r2SCAN predicts that the Σ49 (853)[-111] symmetric tilt grain boundary in bcc W has a minimum W-W distance of 2.52 Å.